According to r2SCAN+rVV10, ThZnSbN [P4/nmm] has a calculated E_gap of 0.07 eV.
According to HSE06 hybrid DFT, ordered Bi2Se2.5S0.5 [C2/m] has a calculated E_gap of 0.51 eV.
At the r2SCAN+rVV10 level, Ge2P2S6 [R-3] shows a calculated E_gap of 1.52 eV.
According to HSE06 hybrid DFT, AgBiMnTeO6 [P2_1] has a calculated E_gap of 3.19 eV.
According to HSE06 hybrid DFT, AlP [Pbca] has a calculated E_gap of 2.74 eV. When AlP (F-43m) is measured, the band gap is 2.43 eV.
According to DD-r2SCANH with spin-orbit coupling, Ga4BN5 [P-4m2] has a calculated E_gap of 3.94 eV.
According to HSE06 hybrid DFT, calcium magnesium tin nitride (CaMgSn2N4) [R-3m] has a calculated E_gap of 2.95 eV.
According to HSE06 hybrid DFT, KB3CN2 [Amm2] has a calculated E_gap of 1.36 eV.
According to r2SCAN meta-GGA, ScZrBS2 [P3m1] has a calculated E_gap of 0.00 eV.
At the HSE06 hybrid DFT level, yttrium gold sulfide (YAuS2) [R-3m] shows a calculated E_gap of 2.76 eV.
According to HSE06 hybrid DFT, K2NaSbO4 [P2/c] has a calculated E_gap of 4.01 eV.
At the r2SCAN+rVV10 level, bismuth indium selenide (BiInSe2) [P2_1/m] (remark: without spin-orbit coupling) shows a calculated E_gap of 0.16 eV.
At the r2SCAN+U level, copper zinc fluoride (CuZnF5) [P2_1/c] shows a calculated E_gap of 1.74 eV.
At the HSE06 hybrid DFT level, R-Nb2O5 [C2/m] shows a calculated E_gap of 3.73 eV. As measured, Nb2O5 (U3O8 type) has a band gap of 3.3 eV.
According to r2SCANh, Mg8Be8PbSn15P32 [P-4] has a calculated E_gap of 1.93 eV.
At the DD-r2SCANH level, lithium chromium oxide (Li2Cr2O7) [C2/c] shows a calculated E_gap of 5.28 eV.